Zr3Au2In (space group P4/mmm)
functional: r2SCAN meta-GGA
resistivity times mean free path, ρλ (along c): 15.04 10⁻¹⁶ Ω m²